Calculated properties

We ran ωB97M-V//r2SCAN+rVV10 on EtOH adsorbed on fluorinated α-Al2O3(1-102), with 8.2 terminal F and 8.2 bridging F per nm² (molecular adsorption, coverage 0.82 nm⁻²) (remark: not checked against measurements; the surface is metastable, as it has a lower form; a bond of the surface opens) and found that its adsorption energy (negative if bound) is -2.33 eV.

We ran PBEsol on Cr$_{i}$ in c-boron nitride (neutral charge state) (remark: from a small supercell, whose images affect the defect strongly; rough, as a distortion around the defect is nearly unstable) and found that its stretching force constant between Cr and B (the nearest B) is 21.1 eV/Å², its stretching force constant between Cr and B (the 2nd to 3rd nearest B) is 19.6 eV/Å², its stretching force constant between Cr and B (the 4th nearest B) is 17.8 eV/Å², its stretching force constant between Cr and N (the 2 nearest N) is 17.5 eV/Å², its stretching force constant between Cr and N (the 3rd nearest N) is 16.2 eV/Å² and its stretching force constant between Cr and N (the 4th to 5th nearest N) is 15.9 eV/Å².

When outward diffusion of O at the W(110) surface (the most weakly bound atom of an adsorbed layer of 10.5 O atoms/nm² (6 per cell), with the others left on the surface, from its most stable site 2.15 to 4.3 Å deep to that up to 2.15 Å deep) is calculated with r2SCAN+rVV10 on rescaled rev-vdW-DF2 geometries (remark: not checked against measurements; not the effective barrier, as the route passes a lower minimum that would trap the atom), the energy of the saddle point relative to the starting site (without zero-point energy) is 0.69 eV.

We ran PBEsol on the band of the antisymmetric C-H stretch of CH3 bonded to N (the 3rd highest in wavenumber of 3 such; 2 modes per cell) at the reacting site after the step SiMe2(NMe2)2 → SiMe2(NMe2)* + NMe2* on bare monoclinic HfO2(-111) (1.3 nm² cell) (remark: the product may have lower forms) and found that its mean length of the stretching bonds is 1.115 Å.

We ran r2SCAN on r2SCAN+rVV10 geometries on a C atom (in C10H28GeO2SbSi2; bonded to 3 H and Si; one of 6 alike) of the adsorbed product of the step O-Ge(OEt)3* + Sb(SiMe3)3 → O-Ge(OEt)2(Sb(SiMe3)2)* + SiMe3(OEt) (earlier: Ge(OEt)4 binds at O-H and loses OEt as EtOH) on (101)-oriented α-cristobalite SiO$_2$ with a single-silanol surface concentration of 4.9 × 10¹⁴ cm⁻² (surface coverage 0.61 nm⁻²) (remark: the product may have lower forms) and found that its Bader charge of C (ground state) is -0.78 e and its range of the initial-state C 1s shifts over the like atoms (highest less lowest) is 0.44 eV.

We ran r2SCAN with half a core hole on an O atom (neighbours In at 2.07 Å (which has 5 O), In at 2.13 Å (6 O), In at 2.14 Å (6 O), In at 2.30 Å (6 O)) in amorphous oxide with a metal composition of In:Ga:Zn = 2:3:1 (pristine structure from quench run 4, 1 eV line broadening, absolute energy scale set by the measured peak of ZnO) (remark: not checked against measurements; a learned potential made the glass) and found that its peak cross-section of the O K-edge absorption (1st of 4 peaks) is 1.36 Mb, its peak cross-section of the O K-edge absorption (2nd of 4 peaks) is 0.84 Mb, its peak cross-section of the O K-edge absorption (3rd of 4 peaks) is 0.88 Mb and its peak cross-section of the O K-edge absorption (4th of 4 peaks) is 0.64 Mb.

When an O vacancy near the Al$_2$O$_3$-on-Ge(001) interface after N addition to the defect (0.4 Å from the upper (001) face of Ge, interface 1, into amorphous Al$_2$O$_3$) is calculated with HSE06 (remark: one site in one model; not checked against measurements), the binding energy (positive if bound) relative to a free N atom (charge 0 before and after) is 4.87 eV, the binding energy (positive if bound) relative to a free N atom (Fermi level at the VBM of Ge) is 4.87 eV, the binding energy (positive if bound) relative to a free N atom (Fermi level at mid-gap of Ge) is 5.04 eV and the binding energy (positive if bound) relative to a free N atom (Fermi level at the CBM of Ge) is 5.37 eV.

When an H atom (neighbours Zn at 1.61 Å (which has 3 O), In at 2.02 Å (4 O); nearest O at 2.59 and 2.65 Å) at an O vacancy with one H 2.1 Å away (charge -1; as H on metal; the missing O was bonded to 2 In, 1 Ga and 1 Zn; the metals nearest to the vacant site are In at 1.3 Å, In at 2.1 Å, Ga at 2.3 Å, Zn at 2.7 Å and Ga at 3.4 Å) in amorphous InGaZnO4 (cooled at 3 K/ps) is calculated with LAK on r2SCAN geometries (remark: such values missed their lab check, which had only other elements; a learned potential made the glass; metals trap two of the electrons, and in HSE06 such forms are almost never as stable as charge +1), the quadrupole coupling C_Q of ²H is 0.064 MHz and the field-gradient asymmetry η is 0.23.

When solid Fe(C17H23)2 (C17H23 has SMILES CC(C)(C)c1c[c-](C(C)(C)C)c2ccccc12) (molecular crystal, space group P21/c, 4 formula units per primitive cell) is calculated with r2SCAN-D4//rev-vdW-DF2 (remark: the same calculation in rev-vdW-DF2 missed its lab check on differences between like compounds), the static sublimation energy (no vibrations) is 131.3 kJ/mol, the sublimation enthalpy at 298 K (estimated as the static energy minus 2RT) is 126.4 kJ/mol and the D4 dispersion part of the static sublimation energy is 99.8 kJ/mol.

When an O atom (neighbours Ga at 1.83 Å (which has 4 O), Zn at 1.86 Å (4 O), Zn at 1.95 Å (4 O)) in amorphous gallium-zinc oxide (2:1 Ga:Zn) (pristine structure from quench run 6, 1 eV line broadening, absolute energy scale set by the measured peak of ZnO) is calculated with LAK with a full core hole on r2SCAN geometries (remark: not checked against measurements; a learned potential made the glass), the peak cross-section of the O K-edge absorption (1st of 3 peaks) is 0.76 Mb, the peak cross-section of the O K-edge absorption (2nd of 3 peaks) is 0.92 Mb and the peak cross-section of the O K-edge absorption (3rd of 3 peaks) is 0.94 Mb.

When vacancy-assisted diffusion of substitutional selenium on arsenic sites in gallium arsenide (path: the lowest for long-range travel, charge -2) is calculated with r2SCAN, the migration barrier is 3.15 eV.

We ran HSE06 on r2SCAN geometries on an O atom (bonded to 3 In and 1 Zn; 2.42 Å from the defect) at an O vacancy holding two H (charge +2; as one H on metal and a hydroxyl; the missing O was bonded to 3 In; nearest metals In at 1.9 Å, In at 2.2 Å, In at 2.7 Å, In at 3.1 Å and In at 3.3 Å) in amorphous indium-zinc oxide (5:1 In:Zn) (remark: such values missed their lab check; a learned potential made the glass) and found that its quadrupole coupling C_Q of ¹⁷O is 3.53 MHz.

When the Co_Ru defect at the Σ9 (221)[1$\bar{1}$0] symmetric tilt GB in CsCl-type RuAl (boundary loaded with 3.75 solute atoms per nm²) is calculated with r2SCAN (remark: the functionals differ on the solute's moment), the magnetic moment of the Co solute is 1.67 μB.

When the surface step CH$_3$NC(CH$_2$)NCH$_2$* → CH$_3$NC(CH$_2$)N* + CH$_2$* on aluminum/copper-terminated η2-CuAl(001), cell axes b < c < a is calculated with rev-vdW-DF2 (remark: not checked against measurements), the reaction energy (each species adsorbed separately) is -0.74 eV.

We ran HSE06-D3(BJ)//r2SCAN+rVV10 on the etch reaction SrF2(s) + 2 CF3COOH(g) → Sr(CF3COO)2(g) + 2 HF(g) of SrF$_2$ (bulk) (Fm-3m) (remark: only r2SCAN+rVV10 has a lab check's verdict) and found that its overall reaction energy per atom removed is 3.44 eV.

When a surface Ru atom (bonded to H and 9 Ru, and to Si of the adsorbate; 1.1 Å below the adsorbate-free surface's top heavy atom) beside reacted SiH2(NEt2)2 (split into C8H20N2Si (on O and Ru) and 2 × H (on Ru)) on (2×2)-O_hcp/Ru(0001) at θ_O = 0.25 (surface coverage 0.57 nm⁻²) is calculated with PBEsol ΔSCF on r2SCAN+rVV10 geometries (remark: its lab check passed, but had no case like this; other products may be lower), the core-level Ru 3d5/2 binding energy (from the Fermi level, calibrated to one measured line) is 279.88 eV and the core-level Ru 3d5/2 binding-energy shift (relative to the substrate's own line) is -0.12 eV.